DFT results

The reaction Ru(tmm)(CO)3 → RuC7H6O3* (in which the surface's O-H bond parts; Ru(tmm)(CO)3 = tricarbonyl(trimethylenemethane)ruthenium) at a full inhibitor layer of (dimethylamino)trimethylsilane (bound by SiMe3(NMe2) + H* → SiC3H9* + C2H7N; 3.1 per nm²), less one molecule per cell, on hydroxylated m-HfO2(-111) (2.3 terminal OH/nm², 2.3 bridging OH/nm²) (cell footprint 1.31 nm²) was studied in HSE06-D3(BJ)//r2SCAN+rVV10 (remark: not checked against measurements; the reference layer relaxed to a lower form), where its transition-state energy (relative to the separated reactants) equals 0.33 eV, its activation barrier (from the adsorbed state) equals 0.94 eV, its shift of the transition-state energy by the inhibitor (inhibited less uninhibited surface, each at its best site) equals 0.50 eV and its reaction energy (from the separated reactants to the adsorbed products) equals -0.63 eV.
The reaction MoCp2H2 → MoH(C5H5)2* + H* (MoCp2H2 = bis(cyclopentadienyl)dihydridomolybdenum) at a full inhibitor layer of butanethiol (bound by BuSH → C4H9S* + ½ H2; 6.1 per nm²), less one molecule per cell, on clean (110) surface of tungsten (cell footprint 1.48 nm²) was studied in rev-vdW-DF2//r2SCAN+rVV10 (remark: not checked against measurements; other bonds change too; the inhibitors move aside, over an unknown barrier; the reference layer relaxed to a lower form), where its reaction energy (from the separated reactants to the adsorbed products) equals 0.46 eV.
Within transition-state theory on optB88-vdW//r2SCAN+rVV10, the reaction [C4H9S]* + Ru(EtCp)(NC4H4) → EtCp* + [C4H9S]Ru(NC4H4) (Ru(EtCp)(NC4H4) = (ethylcyclopentadienyl)(pyrrolyl)ruthenium) at a full inhibitor layer of butanethiol (bound by BuSH → C4H9S* + ½ H2; 5.6 per nm²), less one molecule per cell, on bare TiN(100) (1.78 nm² cell, gas at 10 Pa) (remark: not checked against measurements; from a constrained structure, not a true saddle; its electronic state is in doubt; the final products' energy is unknown; the reference layer relaxed to a lower form; with estimated vibrations) is found to have a log10 of the net rate per site in s⁻¹, ignoring competing reactions (150 °C) of -46.3, a log10 of the net rate per site in s⁻¹, ignoring competing reactions (250 °C) of -37.6 and a log10 of the net rate per site in s⁻¹, ignoring competing reactions (350 °C) of -31.7.
The reaction CCTBA → Co2(CO)5(C6H10)* + CO (CCTBA = dicobalt hexacarbonyl tert-butylacetylene) at a full inhibitor layer of (dimethylamino)trimethylsilane (bound by SiMe3(NMe2) + H* → SiC3H9* + C2H7N; 2.8 per nm²), less one molecule per cell, on amorphous SiO2 surface bearing 4.1 OH groups per nm² (10 Pa gas pressure, 1.45 nm² cell) was studied in transition-state theory on r2SCAN+rVV10 (remark: not checked against measurements; from a constrained structure, not a true saddle; one patch of a glass that a learned potential made; the slab has a lower form; with estimated vibrations), where its log10 of the net rate per site in s⁻¹, ignoring competing reactions (150 °C) equals -10.5, its log10 of the net rate per site in s⁻¹, ignoring competing reactions (250 °C) equals -8.6 and its log10 of the net rate per site in s⁻¹, ignoring competing reactions (350 °C) equals -7.3.